The mean line of the regular Ge atoms inside the Ge in a stack of SiO$_2$ on (001) germanium was studied in PBEsol on HSE06 geometries (remark: one small model of the interface), where its spread (standard deviation) of initial-state 2p core-level shifts among germanium atoms equals 0.05 eV.
Within PBEsol on HSE06 geometries, the mean line of the regular Ge atoms inside the amorphous GeO2 in a stack of GeO2 on Ge(001) (model 2) (remark: one small model of the interface) is found to have a spread (standard deviation) of initial-state 2p core-level shifts among germanium atoms of 0.08 eV.